First-principles data

Q: What does r2SCAN+U+rVV10 give for trigonal VWCl6 [P-31m, no. 162]?
A: The heat of formation is -1.24 eV atom⁻¹.

Task: estimate the r2SCAN result for trigonal Li2BaEuSb2 [P-3m1, no. 164].
Answer: heat of formation -1.13 eV atom⁻¹

Q: What does r2SCAN give for orthorhombic BaSr2CaZn4 [Pmmn, no. 59]?
A: The heat of formation is -0.19 eV atom⁻¹.

Task: estimate the r2SCAN+D3 result for tetragonal lutetium oxyiodide [P4/nmm, no. 129].
Answer: heat of formation -2.94 eV atom⁻¹

Q: What does r2SCAN give for orthorhombic LuThPt [Fmmm, no. 69]?
A: The heat of formation is -0.83 eV atom⁻¹.

Q: What does r2SCAN give for tetragonal SrZnBi2 [I4/mmm, no. 139]?
A: The heat of formation is -0.53 eV atom⁻¹.

Q: What does r2SCAN give for hexagonal Ag3Ga [P63/mmc, no. 194]?
A: The heat of formation is 0.01 eV atom⁻¹.

Task: estimate the r2SCAN result for tetragonal diplatinum silicide (without spin polarization).
Answer: heat of formation -0.77 eV atom⁻¹
In experiments on Pt2Si (I4/mmm), the formation enthalpy is -213.4 kJ/mol.

Task: estimate the r2SCAN+U result for monoclinic Na2Ca3V2F12 [Cm, no. 8].
Answer: heat of formation -3.56 eV atom⁻¹

Task: estimate the r2SCAN+U result for Ca2Ni3F12 [R3].
Answer: heat of formation -2.73 eV atom⁻¹

Q: What does r2SCAN+U give for tetragonal V2(PO4)2F3 [I4mm, no. 107]?
A: The heat of formation is -2.51 eV atom⁻¹.

Task: estimate the r2SCAN result for KAgSe [P63/mmc].
Answer: heat of formation -0.82 eV atom⁻¹

Task: estimate the r2SCAN result for rock-salt HoSe [Fm-3m].
Answer: heat of formation -1.99 eV atom⁻¹

Q: What does HSE06 give for PbMgO3 [R3c]?
A: The heat of formation is -1.58 eV atom⁻¹.

Q: What does r2SCAN give for hexagonal Np2Ti [P6/mmm, no. 191]?
A: The heat of formation is 0.01 eV atom⁻¹.

Q: What does r2SCAN+rVV10 give for orthorhombic InSnBr3 [Cmcm, no. 63]?
A: The heat of formation is -0.78 eV atom⁻¹.

Q: What does r2SCAN give for hexagonal LuCo3Be2 [P6/mmm, no. 191]?
A: The heat of formation is -0.23 eV atom⁻¹.

Q: What does r2SCAN+rVV10 give for LuCuP2Se6 [P31c]?
A: The heat of formation is -0.62 eV atom⁻¹.

Q: What does r2SCAN give for triclinic Ba3Mn2Fe2O8 [P1, no. 1]?
A: The heat of formation is -2.25 eV atom⁻¹.

Task: estimate the r2SCAN result for tetragonal V2WRe2 [I4mm, no. 107] (without spin polarization).
Answer: heat of formation -0.32 eV atom⁻¹

Task: estimate the r2SCAN result for tetragonal La2Mn2O3Se2 [I4/mmm, no. 139].
Answer: heat of formation -2.54 eV atom⁻¹

Task: estimate the r2SCAN result for rhombohedral CsLiCd3Te4 [R3m, no. 160].
Answer: heat of formation -0.81 eV atom⁻¹

Task: estimate the r2SCAN result for rhombohedral Zr2Mn3Co3Ir2 [R3m, no. 160].
Answer: heat of formation -0.45 eV atom⁻¹

Q: What does PBE give for trigonal LaMgSnI [P-3m1, no. 164]?
A: The heat of formation is -0.88 eV atom⁻¹.